At the rev-vdW-DF2 level, Co(CO)3(NO) adsorbed on the (111) facet of CoSi2 with Si as the terminating layer (remark: this method missed its lab check) shows a surface binding energy of the adsorbate, E_b (negative if bound) of -0.39 eV and a formation energy relative to Co(s), CH4(g), H2O(g), NH3(g) and H2(g) of 8.21 eV. According to RPBE-D3//r²SCAN+rVV10, TiCl4 adsorbed on bare α-Al2O3(0001) (coverage 0.73 per nm², intact) (remark: not checked against measurements; partly dissociated, with a bond stretched by over 18%) has an adsorption energy, negative when adsorption is favourable of -3.04 eV. At the RPBE-D3//r²SCAN+rVV10 level, HfCl4 adsorbed on bare amorphous HfO2 (coverage 0.84 per nm², intact) (remark: not checked against measurements; partly dissociated, with a bond stretched by over 18%; one small patch, and a learned potential made the glass; at best metastable, as a reacted form is lower in r2SCAN+rVV10) shows an adsorption energy, negative when adsorption is favourable of -2.88 eV. According to r²SCAN+rVV10//rev-vdW-DF2, cyclo[CH(CH3)CH2CH2CH2CH2] adsorbed on Rh(211) (remark: the same calculation in rev-vdW-DF2 missed its lab check; the slab's lower magnetic state isn't used) has a surface binding energy of the adsorbate, E_b (negative if bound) of -1.08 eV and an E_f (vs. CH4(g), H2(g)) of 3.47 eV. According to HSE06-D3//r²SCAN+rVV10, AlEt3 adsorbed on β-Si3N4(0001) with 6.0 NH2 and 6.0 NH per nm² (coverage 0.67 per nm², intact) (remark: not checked against measurements; counts from the monomer, though the vapour can be largely dimers) has an adsorption energy, negative when adsorption is favourable of -1.72 eV. According to rev-vdW-DF2, Cr(acac)3/Cu(111) (bare surface) (coverage 0.67 per nm², intact) (remark: the same calculation in r2SCAN+rVV10 missed its lab check; partly dissociated, with a bond stretched by over 18%) has an adsorption energy, negative when adsorption is favourable of -0.63 eV. According to vdW-DF2, trimethyl(pyrrolidino)silane adsorbed on bare Ru(0001) (coverage 0.99 per nm², intact) (remark: the same calculation in r2SCAN+rVV10 missed its lab check) has an adsorption energy, negative when adsorption is favourable of -0.78 eV. At the RPBE-D3//r²SCAN+rVV10 level, N* on hydroxylated m-ZrO2(-111) at 4.5 bridging OH per nm² (coverage 0.75 per nm²) (remark: not checked against measurements) shows an adsorption energy, negative when adsorption is favourable of -1.53 eV and an adsorption energy referenced to half a gas-phase N2 molecule of 3.52 eV. According to HSE06-D3//r²SCAN+rVV10, 1-dimethylamino-2-methyl-2-propanol adsorbed on α-cristobalite SiO2(101) with 4.9 single silanols per nm² (coverage 0.61 per nm², intact) (remark: the same calculation in r2SCAN+rVV10 missed its lab check) has an adsorption energy, negative when adsorption is favourable of -1.33 eV. According to RPBE-D3//r²SCAN+rVV10, CO2 adsorbed on bare AlN(10-10) (coverage 1.08 per nm², intact) (remark: not checked against measurements) has an adsorption energy, negative when adsorption is favourable of -2.19 eV. According to HSE06-D3//r²SCAN+rVV10, CO adsorbed on hydroxylated wurtzite ZnO(10-10), with 3.0 terminal OH, 3.0 bridging OH and 3.0 H2O per nm² (coverage 0.75 per nm², intact) (remark: not checked against measurements; at best metastable, as a reacted form is lower in r2SCAN+rVV10) has an adsorption energy, negative when adsorption is favourable of -0.21 eV. According to HSE06-D3//r²SCAN+rVV10, SiF2 on the Si(100)-(2×1):H surface, one H on every dimer atom (coverage 0.85 per nm², intact) (remark: not checked against measurements; at best metastable, as a reacted form is lower in r2SCAN+rVV10) has an adsorption energy, negative when adsorption is favourable of -0.57 eV. At the r²SCAN+rVV10 level, NiCp2 adsorbed on bare cubic TaN(100), distorted (coverage 0.65 per nm², intact) (remark: this method missed its lab check; partly dissociated, with a bond stretched by over 18%; the thin slab distorts; the surface is metastable, as it has a lower form) shows an adsorption energy, negative when adsorption is favourable of -2.88 eV. At the rev-vdW-DF2 level, N2H4 on the (111) surface of molybdenum (remark: this method missed its lab check) shows a surface binding energy of the adsorbate, E_b (negative if bound) of -1.47 eV and an E_f (vs. NH3(g), H2(g)) of 0.42 eV. According to rev-vdW-DF2, NO on an initially clean (100) surface of TiN (coverage 0.86 per nm², intact) (remark: the same calculation in r2SCAN+rVV10 missed its lab check) has an adsorption energy, negative when adsorption is favourable of -1.92 eV. At the rev-vdW-DF2//r²SCAN+rVV10 level, BCl3 on 1L h-BN, free-standing (coverage 0.74 per nm², intact) (remark: not checked against measurements) shows an adsorption energy, negative when adsorption is favourable of -0.34 eV.